Computed values

Ir3Si2 (space group P-3m1) / anisotropic Eliashberg theory in r²SCAN / r2SCAN superconducting critical temperature from the anisotropic Eliashberg equations 0.0 K
ScTi3N4 (space group R-3m) / anisotropic Eliashberg theory in r²SCAN / r2SCAN superconducting critical temperature from the anisotropic Eliashberg equations 6.1 K
Ti3ZrN4 (space group R-3m) / anisotropic Eliashberg theory in r²SCAN / r2SCAN superconducting critical temperature from the anisotropic Eliashberg equations 12.3 K
Nb3Te2 (space group I4/mmm) / anisotropic Eliashberg theory in r²SCAN / r2SCAN superconducting critical temperature from the anisotropic Eliashberg equations 1.5 K